Calculated properties

- Mg<sub>16</sub>SiC<sub>7</sub> (space group Fm-3m): r2SCANh ρ 2.45 g cm⁻³, decomposition energy (negative if stable) 214 meV atom⁻¹
- ZrTi2Ga5 (space group I4/mmm): r2SCAN+rVV10 ρ 6.92 g cm⁻³, decomposition energy (negative if stable) 17 meV atom⁻¹, cohesive energy 4.43 eV atom⁻¹, D(E<sub>F</sub>) 0.42 per eV per atom
- Ti3CBi (space group Cmcm): r2SCAN+rVV10 ρ 7.58 g cm⁻³, decomposition energy (negative if stable) -21 meV atom⁻¹, cohesive energy 5.62 eV atom⁻¹, D(E<sub>F</sub>) 0.57 per eV per atom
- Mo<sub>2</sub>CeSi<sub>2</sub>C (space group P4/mmm): DFT-PBEsol ρ 7.17 g cm⁻³, D(E<sub>F</sub>) 0.66 per eV per atom